Computed values

Calculations on tetragonal NbBa2O4 (I4/mmm) with PBEsol+DMFT at 600 K, paramagnetic yield a m*/m_DFT from DMFT of 1.47, a coefficient of the T-linear electronic heat capacity per formula unit in DMFT of 13.5 mJ/(mol K²), a largest equal-time local moment ⟨m_z²⟩^(1/2) from dynamical mean-field theory (DMFT) of 1.48 Bohr magnetons, a maximum persistent local magnetic moment along one axis in the paramagnetic state (DMFT) of 0.40 Bohr magnetons and an energy gap from paramagnetic DMFT of 0.0 eV.
With r²SCAN, we obtain for the (213) surface of CaLa2Te4 (I-42d) a γ_surf of 0.5 J m⁻².
When Si (Fd-3m) is measured, the smallest direct gap is 3.4 eV (298 K, at Γ) and the density is 2.329 g/cm³ (diamond, 300 K). With HSE, we obtain for c-Si a theoretical lowest direct bandgap of 3.31 eV, a ρ of 2.32 g cm⁻³ and an energy above the lowest-energy combination of other phases of 0 meV per atom.
Calculations on ScAl(BO3)2 (R-3) with HSE yield a theoretical lowest direct bandgap of 6.75 eV.
With r²SCAN, we obtain for the (001) surface of monoclinic AlNbO4 (C2/m) a valence band maximum below the vacuum level of 7.2 eV.
Calculations on tetragonal Co2HfB2 (103) (I4/mmm) (no spin) with r²SCAN yield a vacuum work function of 4.4 eV.
In experiments on Ga2HgSe4 (I-4), the smallest direct gap is 1.95 eV (thiogallate, 300 K, optical) and the band gap is 1.95 eV (defect chalcopyrite, 298 K). Calculations on defect chalcopyrite Ga2HgSe4 with HSE yield a theoretical lowest direct bandgap of 1.86 eV and a theoretical fundamental gap including spin–orbit effects of 1.71 eV.
Calculations on CdAlSbTe (R3m) with r2SCAN+rVV10 yield a net spin moment of 0.0 μB/atom.
Experiment gives Al2O3 (phase not stated) a band gap of 8.8 eV (approximate). With r²SCAN, we obtain for monoclinic Al2O3 (Cc) a theoretical Eg of 4.6 eV.
With r²SCAN, we obtain for CsCl-type AuMg (111) a vacuum work function of 3.9 eV.
As measured, FeGdO3 (Pnma) has a saturation magnetisation of 0.0094 T (weak ferromagnetism of canted antiferromagnet). With r²SCAN, we obtain for FeGdO3 perovskite (remark: the magnetic order is undecided) a highest magnetic moment on any atom of 6.85 Bohr magnetons, a μ_0M_s of 0.00 T and an energy advantage of parallel spin alignment over the best alternative arrangement of -150 meV per magnetic atom.
Calculations on monoclinic NbSbTe (20-1) (C2/m) with r2SCAN+rVV10 yield a vacuum work function of 4.8 eV.
Calculations on AlB2-type Ga2Ba (compare: elements) with GGA-PBEsol yield a GGA-PBEsol atomic volume of 27.79 A^3/atom and an E_form at the PBEsol level of -0.489 eV per atom.
With r²SCAN, we obtain for cubic SnNiCoSc (F-43m) an E_f of -0.5 eV per atom.
Calculations on Li2SrSiSe4 (I-42m) with r²SCAN yield a net spin moment of 0.0 μB/atom.
Calculations on Cr-jarosite KCr3S2O14H6 with r2SCAN+U yield an E_f of -1.8 eV per atom.